crystal & space group & case & functional & remark & result \\
\hline
S & P3221 & at 1.5 GPa & DFT-LDA & doubtful & hole eff. mass (directional harmonic avg.) 0.443 m₀ \\
ordered Sc0.25Ga0.25Al0.5N & Cm & - & r2SCAN meta-GGA & - & hole eff. mass (directional harmonic avg.) 2.319 m₀ \\
CdI2 & P4_2/nmc & - & r2SCAN+D3(BJ) & doubtful & hole eff. mass (directional harmonic avg.) 0.758 m₀ \\
GeO2 & C2/c & - & optB88-vdW & doubtful & hole eff. mass (directional harmonic avg.) 5.019 m₀ \\
In3GaSe4 & P3m1 & -1.5% uniaxial strain along [1-100], other dimensions held & PBE+D3(BJ) & - & hole eff. mass (directional harmonic avg.) 0.144 m₀; E_strain 1.372 meV/atom; uniaxial normal stress (compression negative) -1.025 GPa \\
LaScO3 & P3m1 & - & r2SCAN+rVV10 & - & hole eff. mass (directional harmonic avg.) 1.991 m₀ \\
ordered Sn0.5Si0.5O2 & R-3m & - & DFT (PBEsol) & doubtful & hole eff. mass (directional harmonic avg.) 3.620 m₀ \\
MnBr2 & C2/m & biaxially strained by +1.6% in the (001) plane & MS2 & doubtful & hole eff. mass (directional harmonic avg.) 1.461 m₀ \\
ordered AlP0.5As0.5 & R3m & +3% strain along [0001], no Poisson relaxation & PBE+D3(BJ) & - & hole eff. mass (directional harmonic avg.) 0.264 m₀ \\
Li4TaBiNb2O12 & R3 & -3% uniaxial strain along [0001] & DFT (PBEsol) & doubtful & hole eff. mass (directional harmonic avg.) 5.439 m₀ \\
Ga2AlN3 & P3m1 & at 12 GPa & PW91 & - & hole eff. mass (directional harmonic avg.) 0.657 m₀ \\
ordered In0.6Ga0.4P0.6As0.4 & Imm2 & biaxially strained by +1.5% in the (010) plane & DFT-LDA & doubtful: the gap is so narrow that the bands may be inverted & hole eff. mass (directional harmonic avg.) 0.065 m₀ \\
TaSbO5 & I4mm & - & DFT (PBE) & doubtful & hole eff. mass (directional harmonic avg.) 1.491 m₀ \\
Ti3SiO8 & C2/m & biaxially strained by +1.6% in the (001) plane & GFN1-xTB (tight binding) & - & hole eff. mass (directional harmonic avg.) 0.932 m₀; E_strain 4.794 meV/atom; average in-plane stress (tensile positive) 5.349 GPa \\
ordered Mo0.75W0.25Te2 & Imm2 & - & r2SCAN+rVV10 & doubtful & hole eff. mass (directional harmonic avg.) 1.359 m₀ \\
Sc2LaAlO6 & R3 & - & DFT-LDA & - & hole eff. mass (directional harmonic avg.) 1.981 m₀ \\